Computed values

We ran HSE on Mg on Si's site next to P on Si's site in alpha-quartz SiO2 [P3221] (net spin 1 μB at charge 0 and 0 μB at charge -1) and found that its acceptor ionization energy (0/1-) is 2.21 eV and its transition level ε(0/1-) measured down from the CBM is 5.61 eV.

When the decomposition of SiCl4* to SiCl3* + Cl* over silicon-terminated Mo3Si(110) with preadsorbed bromine (7.4 atoms/nm²) (periodic surface cell of 1.35 square nanometres) is calculated with RPBE//rev-vdW-DF2 (remark: the saddle has no imaginary mode on a rigid slab; the layer rearranges into a higher form than its reference, and a lower one may exist; a lower path may have been missed; the reactant is unbound in this method, so this means little), the forward activation barrier from the adsorbed reactant is 3.77 eV.

We ran r²SCAN on vacancy-mediated migration of W in palladium silicide (Pd2Si) [P-62m, hexagonal] (replacing palladium, with a palladium-site vacancy as its partner) and found that its Bader charge on W at the saddle point is 0.47 e, its m_W at the TS is 0.21 μ_B, its relaxation volume at the saddle point is 1.0 Å3, its shortest W-Si interatomic distance at the saddle point is 2.43 Å and its shortest W-Pd interatomic distance at the saddle point is 2.74 Å.

We ran PBEsol on r2SCAN geometries on zinc impurity atoms dissolved in molybdenum monocarbide (MoC) [P-6m2, hexagonal] (chemical potentials bounded by the elemental phases or spontaneous vacancy formation, competing compounds not considered) (remark: the same calculation in r2SCAN missed its lab check) and found that its equilibrium activation energy for diffusion by the C vacancy mechanism, relative to its most stable site (Mo-rich limit) is 4.29 eV and its Q (V_C mechanism, equilibrium, C-rich, from the most stable site) is 5.64 eV.

We ran PBEsol ΔSCF on r2SCAN+rVV10 geometries on an Al atom (in C2H6AlO; bonded to O and C, and to 2 O of the surface) of the adsorbed product of the step O-AlMe2* + H2O2 → O-AlMe(OMe)* + H2O (earlier: AlMe3 monomer binds at O-H and loses Me as CH4) on hydroxylated α-Al2O3 (0001) facet with bridge-bonded OH at a surface concentration of 15.3/nm² (surface coverage 0.73 nm⁻²) (remark: its lab check passed, but had no case like this; its calibration, in a metal, may not carry over; the product may have lower forms) and found that its EB(Al 2p3/2) (adsorbate-free surface E_vac = 0, calibrated to one experimental line) is 77.37 eV.

We ran a mean-field microkinetic model on RPBE//rev-vdW-DF2 (worse than guessing on published processes) on thermal ALD of Ni onto the Ni(111) surface, NiCp2 pulse then (CH3)2NNH2 pulse (doses: 10 Pa for 2 s then 100 Pa for 10 s, with 5 s purges) (remark: this model missed its lab check; the model has no sink for the precursor's carbon, so any that stays limits growth; no growth of Ni; that may be false, as this functional puts deposition too far uphill) and found that its net Ni growth per cycle at 100 °C is 0.00 atoms/nm², its net Ni growth per cycle at 200 °C is 0.00 atoms/nm², its net Ni growth per cycle at 300 °C is 0.00 atoms/nm² and its net Ni growth per cycle at 400 °C is 0.00 atoms/nm².

When CH3F adsorbed on Rh(100) is calculated with detailed balance with unit sticking on optB88-vdW//rev-vdW-DF2 (remark: the same calculation in rev-vdW-DF2 missed its lab check on binding energies), the log10 of the desorption rate constant in s⁻¹ at 200 °C is 11.4, the log10 of the desorption rate constant in s⁻¹ at 300 °C is 11.8 and the log10 of the desorption rate constant in s⁻¹ at 400 °C is 12.0.

When interstitial Ga in IrO2 [P42/mnm] is calculated with r²SCAN (remark: not checked against measurements), the E_sol(Ga) vs. bulk Ga is 1.84 eV.

We ran HSE06-D3(BJ) on r2SCAN+rVV10 geometries on a bilayer of α-In2Se3-type Ga2Te3 (fourfold side up) on α-In2Se3-type Ga2Te3 (fourfold side down) in AbBcA AbCcA stacking (stacking sequence read from the bottom up, capital letters denote anions) (remark: not checked against measurements; a layer's own planes slip at some shifts, so it may keep its form only by symmetry; rough at this method's coarser settings; sensitive to the layer spacing, which this method didn't relax) and found that its energy relative to AbBcA BcAaB stacking is 203.57 meV per unit cell.

When the etch step (*N)Si(OH)3 + H2O(g) → *NH + Si(OH)4(g) (H2O breaking the last Si-N back bond, with a neighbouring group of the surface as the proton's relay; once the site has reacted with 2 H2O) on non-crystalline Si3N4 with surface concentrations [NH2] = 4.3 nm⁻² and [NH] = 4.3 nm⁻² (at the silicon atom originally bound to oxygen at 1.63, 1.64 and 1.64 Å and to nitrogen at 1.71 Å, with the 1.71 Å bond being cleaved, 1.16 nm² slab model) is calculated with HSE06-D3(BJ)//r2SCAN+rVV10 (remark: its edge-sharing tetrahedra may be unusually reactive; one patch of a glass that a learned potential made; one site of one small amorphous model; the surface is metastable, as it has a lower form), the theoretical electronic gap of the thin product slab (surface states included, no gas-phase products present) is 4.22 eV, the slab HOMO energy vs. vacuum after reaction, with any gas-phase product removed is -5.06 eV and the slab LUMO energy vs. vacuum after reaction, with any gas-phase product removed is -0.85 eV.

When O on N's site next to Ti on Al's site in wurtzite AlN [P63mc] (charge -1, spin 3/2, about C1 symmetry, nucleus: Al with 1 O at 1.80 Å and 3 N at 1.86 to 1.88 Å, 3.21 Å from the atom with the most spin) is calculated with DD-PBE0 on HSE06 geometries (remark: the isotropic part lacks core polarization), the a_iso(²⁷Al) is 8.38 MHz and the ²⁷Al anisotropic hyperfine constant b (A∥ = a + 2b) is 0.57 MHz.

We ran CCSD(T)//ωB97X-D3(BJ) on the gas-phase protolysis SiCl(CH3)3 + CH3SH → Si(CH3)3(SCH3) + HCl and found that its ΔH_rxn at 298 K is 46.6 kJ mol⁻¹.

When C substituting for O in hafnium oxide (HfO2) [Pca2_1, orthorhombic] (O site with Hf coordination number 4 and average bond distance 2.18 Å, supercell moment 1 μB for charge +3, 0 μB for charge +2) is calculated with r²SCAN (remark: it has rearranged away from the named sites; this method missed its lab check), the transition level ε(3+/2+) measured from the VBM is 2.15 eV and the transition level ε(3+/2+) measured down from the CBM is 2.79 eV.

When the gas-phase protolysis SiF(CH3)2(N(CH3)2) + HF → SiF2(CH3)(N(CH3)2) + CH4 is calculated with PBE0-D3(BJ)//ωB97X-D3(BJ) (remark: the same calculation in ωB97M-V missed its lab check on activation energies), the singlet TS enthalpy relative to isolated reactants (T = 298 K) is 111.9 kJ mol⁻¹.

When Ar in an interstitial position in palladium (Pd) [Fm-3m, cubic] (secondary low-energy Ar kick-out site at Pd, 13-fold Pd coordination, off-site Pd relaxation, 0.06 Å from nearest ideal Pd site) is calculated with RPBE on rescaled r2SCAN geometries (remark: not checked against measurements; run without spin, though r2SCAN would give the crystal moments; the small cell strains the interstitial, raising its energy), the energy relative to r2SCAN's most stable site (Ar next to 13 Pd, host Pd displaced off the lattice sites), without zero-point energy is 0.08 eV.

When the elementary step MoF5(ads) + Si(ads) → MoF4(ads) + SiF(ads) on Si-terminated tetragonal MoSi2(112) at a precoverage of 16.9 Si nm⁻² (periodic surface cell of 1.24 square nanometres) is calculated with optB88-vdW//rev-vdW-DF2 (remark: the same calculation in rev-vdW-DF2 missed its lab check on clean surfaces' barriers; the layer has a lower arrangement that the search missed; the surface itself rearranges; the layer rearranges into a lower form than its reference; the clean surface was searched harder than the layer), the ΔEa,app (covered − clean), with gas-phase reference states is 0.82 eV.